DFT results

When Dy2Pd4Ga3 (Cmce) is calculated with r²SCAN, the shear modulus is 36 GPa and the Young's modulus is 97 GPa.

We ran GGA-PBEsol on Cu1 Pd7 (Fm-3m) and found that its density is 11.82 g/cm³, its energy above competing phases is -1 meV/atom and its states at Fermi level is 1.80 per eV per atom.

We ran HSE on Mg2CdSeS2 (Cmc21) and found that its volume is 24.7 Å³/atom.

When Be1 Cu2 S4 Si1 (I-4) is calculated with r2SCAN+rVV10, the bulk modulus is 97 GPa.

When Ga1 Nb3 O9 (C2/c) is calculated with HSE, the theoretical least direct gap is 5.06 eV.

When the (210) surface of NiIrSi (F-43m) (no spin) is calculated with r²SCAN, the surface energy is 2.21 J/m2.

We ran r²SCAN on Al3 Eu1 Pd2 (P6/mmm) and found that its root-mean-square Fermi velocity is 3.90 10⁵ m/s, its plasma frequency along a is 3.42 eV, its plasma frequency along b is 3.42 eV and its plasma frequency along c is 4.55 eV.

When Al3 Fe1 Mn2 (C2/m) (NM calculation) is calculated with r²SCAN, the energy of formation is 0.04 eV/atom.

When Na1 Ni2 Se2 (P-3m1) is calculated with r²SCAN, the shear modulus is 23 GPa and the Young's modulus is 56 GPa.

When spinel MgGa2O4 (Fd-3m) is calculated with HSE, the theoretical least direct gap is 5.15 eV, the theoretical band gap with spin-orbit coupling is 5.14 eV, the density is 5.22 g/cm³ and the energy above competing phases is 17 meV/atom. As measured, it has a density of 5.33 g/cm³ (inverse spinel).

When a Tc_Ho center in Ho1 K1 O2 (R-3m) is calculated with the study of a defect in HSE06 (with r2SCAN's lattice and size correction) (remark: 4f levels left out), the defect's donor level by HSE06, below the conduction-band bottom is 1.90 eV, the defect's acceptor level by HSE06, above the valence-band top is 4.48 eV and the defect's deepest level by HSE06, from the nearer band edge is 1.90 eV.

We ran r2SCAN+rVV10 on O6 Sc1 Y3 (R-3) and found that its density is 4.84 g/cm³, its energy above competing phases is -5 meV/atom and its cohesive energy is 7.36 eV/atom.

When a Mg_i center in O6 Si2 Zr1 (C2/c) is calculated with r2SCAN, against HSE06's band edges, the defect's deepest level, from the nearer band edge is 2.39 eV.

When CaZr(BO3)2 (R-3) is calculated with r²SCAN, the electronic permittivity by r2SCAN is 3.29.

We ran r2SCAN+rVV10 on ordered CdTe0.25Se0.75 (I-42m) and found that its bulk modulus is 51 GPa.

When Ag23 Mg16 Zn8 (P2) (NM calculation) is calculated with r²SCAN, the density is 6.92 g/cm³, the cohesive energy is 2.38 eV/atom and the states at Fermi level is 0.252 per eV per atom.

When a (1 3 1)-oriented N5 Zr6 surface (C2/m) is calculated with r²SCAN (remark: on (131), nearest to Zr), the barrier to splitting adsorbed H2O in r2SCAN is 0.22 eV and the transition-state energy for splitting H2O in r2SCAN is -0.529 eV.

We ran r²SCAN on a neutral N vacancy in Y3N2 (R-3m) and found that its change of the net moment by a vacancy is 0.99 μB.

We ran r2SCAN+rVV10 on In4As3S (I-42m) and found that its bulk modulus is 53 GPa.

We ran r²SCAN on LuCo3CuB (P6/mmm) (remark: the magnetic order is undecided) and found that its net moment is 0.40 μB/atom.

When Ca12Bi7Ge12SbO48 (R3) (no spin) is calculated with r2SCANh, the theoretical least direct gap is 3.73 eV and the density is 5.69 g/cm³.

We ran r²SCAN on a (1 0 0)-oriented Ag1 Ga1 S3 Zn1 surface (C2221) and found that its surface energy is 0.59 J/m2.

When Fe5 Zn3 (Cmmm) is calculated with r²SCAN, the density is 7.94 g/cm³, the energy above competing phases is 18 meV/atom, the cohesive energy is 3.47 eV/atom and the states at Fermi level is 0.44 per eV per atom.

We ran r²SCAN on I1 Nb16 O80 V15 (Cm) and found that its net moment is 0.00 μB/atom.